First-principles data

At the r2SCAN meta-GGA level, an O atom (bonded to 2 In and 2 Ga at 2.10 to 2.32 Å) in non-crystalline In–Ga–Zn oxide with [In]:[Ga]:[Zn] = 3:2:1 (melt-quench model no. 5, without defects) (remark: such values missed their lab check; a learned potential made the glass) shows a ¹⁷O quadrupolar coupling constant C_Q of 2.37 MHz and a η_Q of 0.11. According to r²SCAN+rVV10//rev-vdW-DF2, the reaction Al(N(CH3)2)(CH3)* → Al(N(CH3)2)* + CH3* on Al-terminated D023-ZrAl3(110) (remark: the same calculation in rev-vdW-DF2 missed its lab check) has an E_a from the adsorbed reactant of 0.83 eV. At the BEEF-vdW on rev-vdW-DF2 geometries level, an ordered monolayer of the thiol C6H6S (R-SH → RS* + ½ H2, R = phenyl) on bare θ-TaN(0001), ending in Ta (3.36 molecules per nm², 1 per cell) (remark: not checked against measurements) shows a bare-substrate work function of 5.25 eV. At the r²SCAN+rVV10 on rev-vdW-DF2 geometries level, an ordered monolayer of the carboxylic acid C11H5F17O2 (R-COOH → RCOO* + ½ H2, R = 1H,1H,2H,2H-perfluorodecyl) on unmodified iridium (111) (packing density 3.14 molecules/nm², 2 per supercell) (remark: not checked against measurements) shows a bare-substrate work function of 5.64 eV. According to rev-vdW-DF2, the band of the Si-O stretch of OH bonded to Si (mixed with the bend of CH bonded to two C and Hf; the lower in wavenumber of 2 such; 2 modes per cell) at the reacting site after the step O-H* + HfCp(NMe2)3 → O-Hf(C5H5)(NMe2)2* + HNMe2 on hydroxylated (101) face of α-cristobalite SiO2 with 4.9 OH nm⁻² present as single silanols (supercell cross-section 1.6 nm²) (remark: not checked against measurements; the product may have lower forms) has a surface-normal component of the infrared intensity per cell of 54 km/mol. At the PBEsol on HSE06 geometries level, the point defect Na_Al in alpha-alumina [R-3c] (charge +1, spin 3/2, about C3 symmetry, nucleus: Al with 6 O at 1.83 to 2.00 Å, 1.86 Å from the atom with the most spin, mean of 3 alike) (remark: the ground state is unsure) shows a ∫(ρ↑ − ρ↓) dV over the atom's Voronoi cell of -0.003 electrons. At the r2SCAN meta-GGA level, diffusion of the pair of substitutional Mo and a vacancy on Al sites in bulk θ-CuAl2 (remark: not checked against measurements) shows an E_m of 1.47 eV. At the r2SCAN meta-GGA level, N diffusion along the coincidence interface of Rh(111) with N-terminated TiN(111) (matched at 16:13 surface cells, rotated by 13.9°, TiN strained by -0.4% and -0.4%) (remark: this method missed its lab check; an idealized interface) shows a solute segregation energy from the preferred site in bulk rhodium (negative for binding) of -0.44 eV. At the r²SCAN-D4//ωB97X-D3(BJ) level, the gas-phase protonolysis NiCl2 + HN(CH3)2 → Ni(N(CH3)2)Cl + HCl (remark: the same calculation in ωB97M-V missed its lab check on transition metals' reaction enthalpies) shows a ΔH_r(T = 298 K) of 48.6 kJ/mol. At the binary-encounter-Bethe (BEB) theory on G0W0 levels//ωB97X-D3(BJ) level, gaseous TaCl4(OSiH3) (name: tetrachloro(siloxo)tantalum) (remark: not checked against measurements) shows an electron-impact ionization rate constant (Maxwellian EEDF, T_e = 2 eV) of 4e-16 m³/s, an electron-impact ionization rate constant (Maxwellian EEDF, T_e = 3 eV) of 4.1e-15 m³/s, an electron-impact ionization rate constant (Maxwellian EEDF, T_e = 5 eV) of 3e-14 m³/s and an electron-impact ionization rate constant (Maxwellian EEDF, T_e = 10 eV) of 1.6e-13 m³/s. At the r²SCAN ΔSCF on r²SCAN+rVV10 geometries level, a surface Ti atom (bonded to H and 8 Si; level with the adsorbate-free surface's top heavy atom) beside intact adsorbed SiH3(NiPr2) on bare C54-TiSi2(001) (coverage 0.64 per nm²) (remark: its lab check passed, but had no case like this; the thin slab distorts; the surface is metastable, as it has a lower form; its calibration, in a metal, may not carry over; a bond of the surface opens) shows a binding energy of the Ti 2p3/2 photoemission line (zero at the Fermi level, calibrated using one measured line) of 453.81 eV. At the PBEsol on r²SCAN geometries level, an Sn atom occupying an Ru site in amorphous Ru50Zr50 (average over sites) (remark: not checked against measurements; a learned potential made the glass) shows a site-substitution energy against elemental bulk Sn and Ru of -0.28 eV. At the binary-encounter-Bethe (BEB) theory on Hartree-Fock orbitals with an ωB97M-V threshold level, gaseous Y(allyl)3 (name: tris(allyl)yttrium) (remark: not checked against measurements) shows a maximum total electron ionization cross section σ_max of 26.9 Å² and an electron energy at the ionization cross section maximum of 71 eV. At the r2SCAN meta-GGA level, the point defect Ni_Ga in Ga7AlAs8 [F-43m] (ordered alloy, Wyckoff position 4a, coordinated by 4 As at an average distance of 2.46 Å) shows an unpaired-electron count n_unp at a net charge of 0 of 3, an unpaired-electron count n_unp at a net charge of -1 of 2, an unpaired-electron count n_unp at a net charge of -2 of 1, a m_loc(Ni), q = 0, PAW-sphere projection of 1.26 μB, a m_loc(Ni), q = -1, PAW-sphere projection of 1.10 μB and a m_loc(Ni), q = -2, PAW-sphere projection of 0.70 μB. According to r²SCAN-D4/SMD//B3LYP-D4, N(CH3)4⁺-assisted Ge–Si cleavage by aqueous OH⁻ in the GeH3-SiH3 model of SiGe (with 3 extra waters treated explicitly, 1 mol L⁻¹ preassembled etchant, direct pathway involving no adduct) (remark: this method missed its lab check; ωB97M-V's barriers for Ge and SiGe are far above those from measured etch rates) has an activation free energy at 25 °C (largest rise from the reactants or any earlier minimum) of 109.9 kJ/mol and a base-10 logarithm of the per-bond Eyring rate in s⁻¹ at 25 °C and a pre-associated etchant concentration of 1 mol L⁻¹ of -6.5. At the r²SCAN+rVV10 level, a gain peak (mostly the antisymmetric C-H stretch of CH3 bonded to C; the higher in wavenumber of 2 such) in the infrared difference spectrum (after less before, reacting groups only, field normal to the surface, 20 cm-1 line width) of the step O-H* + AlEt3 → O-AlEt2* + C2H6 on hydroxylated m-HfO2(-111) with 2.3 terminal and 2.3 bridging OH groups per nm² (supercell cross-section 1.3 nm²) (remark: not checked against measurements; the product may have lower forms) shows an increase in I_IR per cell, reported as one line of the same peak amplitude of 4.4 km/mol. According to r²SCAN molecular dynamics, the recoil ejection of AlF from the surface of surface obtained by adding 8.9 F atoms per nm² to bare Al(110) (whole AlF group kicked away from the surface along its normal, ligands shared with neighbours included, 7 Al-Al and 1 F-Al surface bonds, Al 4.31 Å below the topmost atom, 0.90 nm² slab cell at 0 K, single trajectory, 6.032 eV recoil) has a restoring force on AlF at 592.42 fs of -0.16 eV/Å and a restoring force on AlF at 621.84 fs of 0.09 eV/Å. At the r2SCAN meta-GGA level, a Si-site vacancy with H added, near the interface of SiO2 on the polar faces of 4H-SiC (0.7 Å into the 4H-SiC from its (0001) silicon-face interface with SiO2 (interface 1)) (remark: one site in one model; a broken-symmetry spin state; the same calculation in HSE06 missed its lab check) shows an ε(-1/-2) − E_VBM, 4H-SiC of 1.48 eV. According to ωB97M-V/SMD//B3LYP-D4 with no outer waters, aqueous [WO2(C6H4NO2)(OH)2]⁻ (distorted octahedral, singlet, ligand bound by 1 carboxyl O and 1 ring N; ligand, in any protonation state: picolinate) has a W charge in Knizia's intrinsic atomic orbital scheme of 2.04 e, an intrinsic atomic orbital charge on the picolinate ligand of -0.58 e, an average net charge per OH⁻ ligand from IAO population analysis of -0.47 e, an average net charge per oxo ligand from IAO population analysis of -0.76 e and a max q_IAO(H) of 0.402 e. At the r²SCAN ΔSCF on r²SCAN+rVV10 geometries level, an I atom (in I3Ti; bonded to Ti, and to 3 Mo of the surface; one of 3 alike) of reacted TiI4 (split into I3Ti (on Mo) and I (on Mo)) on bare Mo(110) (coverage 0.89 per nm²) (remark: its lab check passed, but had no case like this; other products may be lower) shows a binding energy of the I 3d5/2 photoemission line (zero at the Fermi level, calibrated using one measured line) of 620.51 eV. According to PBEsol on HSE06 geometries, C on Si's site next to O on C's site in 3C-SiC [F-43m] (3C polytype, charge +1, spin 1/2, about C3v symmetry, nucleus: Si with 4 C at 1.87 to 1.92 Å, 2.67 Å from the atom with the most spin, mean of 3 alike) has a ∫(ρ↑ − ρ↓) dV over the atom's Voronoi cell of 0.023 electrons. According to HISS + one-dimensional multiphonon theory with HSE06 coupling, the point defect Ir_In in bixbyite indium oxide (In site type: 6 × O at mean 2.18 Å, spin polarization 2 μB at q = +2 and 1 μB at q = +1) (remark: from an extrapolated curve; other routes probably dominate; such values missed their lab check badly, and real capture can be far faster) has an electron capture cross section by direct multiphonon emission at 300 K for the defect in charge state +2 of 6.4e-18 cm². According to GGA-PBEsol, the band of the antisymmetric N-H stretch of weakly hydrogen-bonded NH2 bonded to Si (the lower in wavenumber of 2 such; 2 modes per cell) at the reacting site after the step N-H* + HfI4 → N-HfI3* + HI on (0001) surface of β-Si3N4 bearing 6.0 NH2 and 6.0 NH per square nanometer (supercell cross-section 1.5 nm²) (remark: not checked against measurements; the product may have lower forms; rough, from few k-points) has an IR intensity per cell summed over both in-plane directions of 160 km/mol. According to TASK on r²SCAN geometries, SiGe (F-43m) with Mg on 1.56% of the Ge sites (3.7×10²⁰ cm⁻³) (ordered alloy, periodic array of neutral dopants, at the undoped r2SCAN lattice, no spin-orbit coupling) (remark: not checked against measurements; its carriers are neither clearly free nor bound) has a L-valley offset from the conduction band edge in the undoped material of 0.541 eV and a doping-induced shift of the L valley relative to the conduction band edge of -0.007 eV. According to DD-RSH-CAM, interstitial Au in cubic Sc2O3 [Ia-3] has a shortest Au–O bond length, q = +5 of 1.97 Å, a shortest Au–O bond length, q = +4 of 1.99 Å, a shortest Au–O bond length, q = +3 of 1.99 Å, a shortest Au–O bond length, q = +2 of 2.03 Å, a shortest Au–O bond length, q = +1 of 1.99 Å and a shortest Au–O bond length, q = -1 of 2.28 Å. According to HSE06 hybrid DFT, a Si dangling bond (backed by three N) with added SH near the interface of Si3N4 on the polar faces of GaN (1.0 Å into the amorphous Si3N4 from interface 2, the N face, (000-1), of GaN against Si3N4) (remark: one site in one model; the passivant also bonds to other atoms) has a net magnetic moment (spin only) in charge state 0 of 0.00 μB. At the r²SCAN ΔSCF level, a metal with a share of the trapped electrons at an O vacancy holding one H (charge -1; with two electrons trapped on metals) in a-In-Ga-O (cation ratio In:Ga = 2:1) (remark: not checked against measurements; a learned potential made the glass; without the cell's charged background, about 0.2 eV higher per unit of positive charge; most sites may ionize in a larger cell; some sites aren't minima in HSE06; some sites include a lasting rearrangement of the glass; most sites are probably less stable than at charge +1) shows a lowest In 3d binding energy shift among 26 In sites with respect to the In average in the defect-free film of -0.74 eV, an In 3d core-level shift (CLS) from the mean In 3d BE of the defect-free film, maximum across the 26 sites that are In of -0.12 eV, a mean shift in In 3d core-electron binding energy (ΔCEBE) across the 3 sites whose first coordination shell is 3 O, measured from the In average in the defect-free film of -0.54 eV, an In 3d core-level binding energy shift relative to the In average in the defect-free film, averaged over the 3 sites bonded to 3 O and 1 H of -0.18 eV, a mean shift in In 3d core-electron binding energy (ΔCEBE) across the 13 sites whose first coordination shell is 4 O, measured from the In average in the defect-free film of -0.44 eV and a mean shift in In 3d core-electron binding energy (ΔCEBE) across the 4 sites whose first coordination shell is 5 O, measured from the In average in the defect-free film of -0.45 eV. At the HSE06 hybrid DFT level, the point defect Os_Ti in rutile titanium dioxide (charge +3, spin 1/2, about D2h symmetry, nucleus: Ti with 6 O at 1.91 to 2.09 Å, 3.64 Å from the atom with the most spin, mean of 4 alike) shows a ∫(ρ↑ − ρ↓) dV over the atom's Voronoi cell of 0.005 electrons, an integrated s spin density inside the atomic PAW sphere of 0.001 electrons, a p-projected spin magnetization within the atom's PAW sphere of 0.001 electrons and a d-orbital spin population in the atom's PAW sphere of 0.004 electrons. At the r2SCAN meta-GGA level, C diffusion along the coincidence interface of Ru(0001) with Si-terminated 3C-SiC(111) (4:3 coincidence cell, rotation angle 30°, SiC strained by 1.4% and 1.4%) (remark: this method missed its lab check; an idealized interface) shows an E_m of interstitial C along [2-1-10] of 1.28 eV and an E_m of interstitial C along [01-10] of 1.28 eV. According to RPBE//r²SCAN+rVV10, the reaction SbH3(g) → SbH2* + H* (dissociative adsorption; SbH2 goes to the Ge adatom and H to the Ge rest atom) at an adatom and the nearest rest atom (bare Ge and bare Ge) on 2×2 adatom structure of clean Ge(111) (periodic surface cell, 1.66 nm²) (remark: r2SCAN+rVV10 missed its lab check on barriers; a barrierless path may exist; a lower path may exist) has an E_a from the adsorbed state of 0.29 eV, a ΔE‡ measured from the infinitely separated reactants of 0.43 eV, a reverse activation barrier E_a(rev) of 1.22 eV and an overall activation energy, largest rise from any state to a later one of 0.43 eV. According to RPBE, Mn_3 on bare β-Mo2N-type tetragonal W2N(001) (lowest-energy structure found, surface reactions included) (remark: the same calculation in r2SCAN+rVV10 missed its lab check; it reacts with the surface, and a lower structure may well be missing; the surface is metastable, as it has a lower form) has an E_b = [n E_adatom/slab − E_cluster/slab − (n − 1) E_slab]/n of 0.11 eV and a cluster binding energy per atom with respect to atoms in vacuum (> 0 if bound) of 3.52 eV. At the RPBE//r²SCAN+rVV10 level, the etch step (*N)2(*NH)GaBr → the surface without it + GaBr(g) (GaBr leaving; once the site has reacted with 1 HBr) on (10-10) face of GaN with no preadsorbed species (supercell cross-section 0.99 nm²) (remark: not checked against measurements) shows a ΔE_r (final state: separated products) of 4.88 eV and a desorption energy of the gas-phase product of 2.21 eV.